DFT results

formula; symmetry; functional; result
RhPd3Ge2; Pmc21; DFT (r2SCAN); "imaginary part of the interband dielectric function at 0.5 eV 63; imaginary part of the interband dielectric function at 0.75 eV 38; imaginary part of the interband dielectric function at 1 eV 33; imaginary part of the interband dielectric function at 1.25 eV 32; imaginary part of the interband dielectric function at 1.5 eV 27; imaginary part of the interband dielectric function at 2 eV 21"
Ta2W; I4/mmm; DFT (r2SCAN); "elastic shear modulus 62.3 GPa; Young's modulus E 172 GPa; ν 0.38; density 17.5 g/cm³; B 234 GPa; universal anisotropy index A^U 0.33"
YbRhB4; Pbam; DFT (r2SCAN); "rhodium electric field gradient (V_zz) 5.12 ×10²¹ V/m²; Rh quadrupolar asymmetry parameter η_Q 0.60"
CaAs; P-62m; r2SCAN+rVV10; "average QTAIM charge of Ca 1.42 e; average QTAIM charge of As -1.42 e"